Simulation summary

Q: What does r2SCAN+rVV10 give for Ni3C (10-14) on TaC (100)?
A: The W_sep is 3.54 J/m², the minimum interfacial distance is 1.85 Å and the ΔΦ (Ni3C relative to TaC) is 0.78 eV.